Calculated properties

1. F_O in a-InGaZnO$_{4}$ (cooling rate 270 K/ps), O site, defect-free cell: d(O–Ga) = 1.87 Å, d(O–Zn) = 2.03, 2.05 Å, d(O–In) = 2.26 Å: r2SCAN (remark: a learned potential made the glass; not checked against measurements; one site in one model; may include the glass's own relaxation; includes a lasting rearrangement of the glass) Fermi level, counted upwards from the conduction band minimum, at which the ion takes two electrons and parts into a neutral O vacancy and a distant ion (charge +1) 0.83 eV
2. amorphous indium zinc oxide (5:1 In:Zn) with one O replaced by F, at the position of a host O atom formerly bound to In (2.06 Å), In (2.13 Å) and In (2.24 Å): HSE06 (relaxed in HSE06) (remark: a learned potential made the glass; not checked against measurements; one site in one model) Fermi level, counted upwards from the conduction band minimum, at which the ion takes two electrons and parts into a neutral O vacancy and a distant ion (charge +1) 0.84 eV
3. F occupying the oxygen site in amorphous 1:1:2 In-Ga-Zn oxide, fourfold O site in the pristine host, with Ga at 1.90 Å, Zn at 2.08 and 2.25 Å, and In at 2.09 Å: r2SCAN (remark: a learned potential made the glass; not checked against measurements; one site in one model; includes a lasting rearrangement of the glass) Fermi level, counted upwards from the conduction band minimum, at which the ion takes two electrons and parts into a neutral O vacancy and a distant ion (charge +1) 0.10 eV
4. amorphous indium gallium oxide (3:1 In:Ga) with one O replaced by F, where the host O had one 1.91 Å bond to Ga and three bonds to In of 2.20, 2.21 and 2.33 Å: HSE06 (relaxed in HSE06) (remark: a learned potential made the glass; not checked against measurements; one site in one model; includes a lasting rearrangement of the glass) Fermi level, counted upwards from the conduction band minimum, at which the ion takes two electrons and parts into a neutral O vacancy and a distant ion (charge +1) 0.95 eV
5. Cl on O's site in amorphous In-Ga-Zn oxide (In:Ga:Zn = 4:2:3), at an O site originally bonded to In at 2.07 Å, In at 2.10 Å, In at 2.17 Å: DD-PBE0 (remark: a learned potential made the glass; not checked against measurements; one site in one model) Fermi level, counted upwards from the conduction band minimum, at which the ion takes two electrons and parts into a neutral O vacancy and a distant ion (charge +1) 0.37 eV
6. F on O's site in amorphous Ga-Zn oxide (Ga:Zn = 2:1), at an O site originally bonded to Ga at 1.87 Å, Ga at 1.90 Å, Ga at 1.94 Å: DD-PBE0 (remark: a learned potential made the glass; not checked against measurements; one site in one model) Fermi level, counted upwards from the conduction band minimum, at which the ion takes two electrons and parts into a neutral O vacancy and a distant ion (charge +1) -0.51 eV
7. F occupying the oxygen site in amorphous 1:3:6 In-Ga-Zn oxide, O site, pre-defect nearest-neighbor distances 1.92 Å (Zn), 1.97 Å (Zn), 2.03 Å (Ga), 2.23 Å (In): r2SCAN (remark: a learned potential made the glass; not checked against measurements; one site in one model; a lower form of another sort isn't counted) Fermi level, counted upwards from the conduction band minimum, at which the ion takes two electrons and parts into a neutral O vacancy and a distant ion (charge +1) 0.62 eV
8. F occupying the oxygen site in amorphous 1:4:1 In-Ga-Zn oxide, O site, pre-defect nearest-neighbor distances 1.96 Å (Zn), 1.98 Å (Zn), 2.02 Å (Ga), 2.17 Å (In): HSE06 (remark: a learned potential made the glass; not checked against measurements; one site in one model) Fermi level, counted upwards from the conduction band minimum, at which the ion takes two electrons and parts into a neutral O vacancy and a distant ion (charge +1) 0.29 eV